Simulation summary

We ran RPBE on Cr_1 on Ni(100) and found that its d_min(adatom–Ni) at the lowest-energy adsorption site is 2.48 Å, its height above the topmost atom of the clean surface at the most stable adsorption site is 1.73 Å, its Bader charge q in the most favorable site is 0.55 e and its unsigned Hirshfeld spin moment of the adatom in its ground-state adsorption site is 4.02 μ_B.